Simulation summary

compound, symmetry, functional, remark, formation energy from the elements [eV/atom]
Ag2Pd3Sn2, R3m, HSE, -, -0.5
CaO₆Ta₂, Imm2, r²SCAN, -, -3.2
CdCrF₆In, P312, GGA-PBEsol, -, -2.2
ZrTi5C6, P4/mmm, LDA, doubtful: it includes the strain energy of another functional's geometry, -0.9